Task: estimate the GFN1-xTB (tight binding) result for ordered AlP0.25As0.75 (R3m) (+1.5% biaxial strain in the (0001) plane).
Answer: energy relative to the unstrained cell 4.058 meV/atom and mean in-plane stress, positive in tension 1.947 GPa

Task: estimate the SevenNet-0 (machine-learned potential) result for RuCo2Ni2Si10 (R-3m) (-1% biaxial strain in the (0001) plane).
Answer: energy relative to the unstrained cell 1.027 meV/atom and mean in-plane stress, positive in tension -1.240 GPa